First-principles data

According to r2SCAN+U, Zn₂V₃O₈ in P1, No. 1 has a distance to the convex hull of 30 meV/atom.
According to r²SCAN, MnNiPd₆ in P4/mmm, No. 123 has a distance to the convex hull of 30 meV/atom, a total DOS at the Fermi energy of 0.88 per eV per atom and a Sommerfeld constant without mass enhancement of 16.48 mJ/(mol K²).
At the r2SCAN+U level, Sr₂FeTiO₆ in P4/mmm, No. 123 shows a distance to the convex hull of 8 meV/atom.
At the r²SCAN level, Mg2In8Sn in C2/m shows a distance to the convex hull of 67 meV/atom.
At the r²SCAN level, In₅Ga₄Sn in Cm, No. 8 shows a distance to the convex hull of 91 meV/atom.
According to r²SCAN, Sm₃Co₂Ge₃ in Cmcm, No. 63 has a distance to the convex hull of 45 meV/atom.
According to r2SCAN+rVV10, Ac₂Br₅ in P2₁/m, No. 11 has a distance to the convex hull of 38 meV/atom, a cohesive energy of 4.40 eV/atom, a theoretical density of 5.85 g/cc and an energy of formation including the spin-orbit interaction of -2.233 eV/atom.
According to r²SCAN, SnP₇ in P2₁/c, No. 14 has a distance to the convex hull of 27 meV/atom.